Simulation summary

formula  case  functional  remark  result
gaseous Nb(SH)2  name: bis(sulfanyl)niobium  r2SCAN-D4//ωB97X-D3(BJ)  not checked against measurements; a ground state's spin is unsure  EA_ad 1.46 eV; negative-ion vertical detachment energy 1.90 eV
gaseous Cu(acac)(N2)  name: (acetylacetonato)(dinitrogen)copper  r2SCAN-D4//ωB97X-D3(BJ)  not checked against measurements; the ion is at best metastable  EA_ad -0.04 eV; negative-ion vertical detachment energy 0.55 eV
gaseous MoF4(NHtBu)  name: (tert-butylamido)tetrafluoromolybdenum  ωB97M-V//ωB97X-D3(BJ)  not checked against measurements  EA_ad 2.54 eV
gaseous W(OMe)2  name: dimethoxotungsten  ωB97M-V//ωB97X-D3(BJ)  not checked against measurements; a ground state's spin is unsure; the ion is at best metastable  EA_ad -0.01 eV
gaseous c-C2H4O  name: ethylene oxide  B2GP-PLYP-D3(BJ)//ωB97X-D3(BJ)  not checked against measurements; the ion is at best metastable  adiabatic electron affinity (rearranged anion) -0.69 eV; vertical detachment energy of the rearranged anion 1.74 eV
gaseous Zn(hfac)  name: (hexafluoroacetylacetonato)zinc  ωB97M-V//ωB97X-D3(BJ)  not checked against measurements  EA_ad 2.42 eV
gaseous Cr(CO)5  name: pentacarbonylchromium  r2SCAN-D4//ωB97X-D3(BJ)  not checked against measurements  EA_ad 2.42 eV; negative-ion vertical detachment energy 2.58 eV
gaseous HCOF  name: formyl fluoride  CCSD(T)//ωB97X-D3(BJ)  not checked against measurements; the ion is at best metastable  EA_ad -0.67 eV; negative-ion vertical detachment energy 0.59 eV
gaseous InMe3(NMe3)  name: trimethyl(trimethylamine)indium  B2GP-PLYP-D3(BJ)//ωB97X-D3(BJ)  not checked against measurements; the ion is at best metastable; a dipole-bound anion wouldn't show in this basis  adiabatic electron affinity (AEA) with the anion as a loose complex of fragments -0.54 eV
gaseous FeCpH(CO)2  name: dicarbonyl(cyclopentadienyl)hydridoiron  r2SCAN-D4//ωB97X-D3(BJ)  not checked against measurements; the double hybrid and the other functionals disagree  EA_ad 0.34 eV
gaseous PbMe4  name: tetramethyllead  PBE0-D3(BJ)//ωB97X-D3(BJ)  not checked against measurements; the ion is at best metastable  EA_ad -0.31 eV; negative-ion vertical detachment energy 0.98 eV
gaseous SiMe2(iBu)  name: isobutyldimethylsilicon  CCSD(T)//ωB97X-D3(BJ)  -  EA_ad 1.02 eV
gaseous VI  name: vanadium monoiodide  r2SCAN-D4//ωB97X-D3(BJ)  not checked against measurements; a ground state's spin is unsure  EA_ad 0.99 eV
gaseous Zn(hmds)  name: (bis(trimethylsilyl)amido)zinc  ωB97M-V//ωB97X-D3(BJ)  not checked against measurements  EA_ad 1.80 eV
gaseous Si(NH2)(OMe)  name: amido(methoxo)silicon  ωB97M-V//ωB97X-D3(BJ)  not checked against measurements; more diffuse functions might bind the anion more; the ion is at best metastable  EA_ad -0.61 eV; negative-ion vertical detachment energy 0.15 eV
gaseous NS  name: nitrogen monosulfide  PBE0-D3(BJ)//ωB97X-D3(BJ)  this method's mean absolute error is over its lab check's limit  EA_ad 1.40 eV
gaseous CoF3  name: cobalt trifluoride  B2GP-PLYP-D3(BJ)//ωB97X-D3(BJ)  not checked against measurements; an electronic state is unsure  EA_ad 3.96 eV; negative-ion vertical detachment energy 4.60 eV
gaseous AlMe(hfac)  name: (hexafluoroacetylacetonato)(methyl)aluminium  PBE0-D3(BJ)//ωB97X-D3(BJ)  not checked against measurements; a ground state's spin is unsure  EA_ad 1.32 eV; negative-ion vertical detachment energy 1.82 eV
gaseous CH3NC(CH3)CHC(CH3)N  -  ωB97M-V//ωB97X-D3(BJ)  not checked against measurements  EA_ad 1.84 eV
gaseous MnOCl2  name: dichlorooxomanganese  CCSD(T)//ωB97X-D3(BJ)  not checked against measurements; a large triples correction; spin-contaminated  EA_ad 3.39 eV
gaseous Si(NMe2)  name: (dimethylamido)silicon  B2GP-PLYP-D3(BJ)//ωB97X-D3(BJ)  not checked against measurements; a ground state's spin is unsure  EA_ad 0.07 eV; negative-ion vertical detachment energy 0.25 eV
gaseous ZrF4(OMe2)  name: (dimethyl ether)tetrafluorozirconium  ωB97M-V//ωB97X-D3(BJ)  not checked against measurements; the ion is at best metastable; a dipole-bound anion wouldn't show in this basis  EA_ad -0.08 eV
gaseous TeOBr  name: bromooxotellurium  CCSD(T)//ωB97X-D3(BJ)  not checked against measurements; a ground state's spin is unsure  EA_ad 2.31 eV; negative-ion vertical detachment energy 2.36 eV
gaseous PhCN  name: benzonitrile  PBE0-D3(BJ)//ωB97X-D3(BJ)  this method's mean absolute error is over its lab check's limit  EA_ad 0.23 eV